Simulation summary

Within TASK, V_N near the interfaces of Si3N4 on polar-terminated GaN (GaN(000-1)/a-Si3N4, N face, interface 2, 4.0 Å into a-Si3N4, site coordinated by 3 Si) (remark: one site in one model; the defect moves or rebonds away from this site; the same calculation in HSE06 missed its lab check) is found to have an effective correlation energy U (charge 0) of -1.41 eV.